Simulation summary

Q: What does vdW-DF-C09 give for Zn at the Pt position in fluorite-type PtSn2 (1/8 substitution) (remark: doubtful)?
A: The DOS near E_F (about ±0.4 eV) is 0.406 states/eV per atom.

Q: What does r2SCAN give for Mg at the Co position in MnCoGe (space group P6_3/mmc, #194) (1/12 substitution)?
A: The DOS near E_F (about ±0.4 eV) is 0.463 states/eV per atom, the spin polarisation near the Fermi level is -15.70 % and the maximum site-projected spin moment is 3.682 μ_B.

Q: What does HSE06 give for Sc4CBiPb (space group Cmcm, #63)?
A: The DOS near E_F (about ±0.4 eV) is 0.516 states/eV per atom and the energy of mixing ΔE_mix (reference states: Sc4CPb2 and Sc4CBi2, both in space group I4/mmm) is -5.194 meV atom⁻¹.

Task: estimate the vdW-DF3-opt1 result for MoCuAl4 (space group P4/mmm, #123).
Answer: DOS near E_F (about ±0.4 eV) 0.504 states/eV per atom